DFT results

Formula & Symmetry & Theory & Magnetic moment [μB per atom] \\
\hline
MgNiO$_3$ & P$\bar{3}$1c & r2SCAN+U+rVV10 & 0.00 \\
Bi$_2$Se$_5$Sr$_2$ & P$\bar{3}$m1 & r2SCAN+rVV10 & 0.00 \\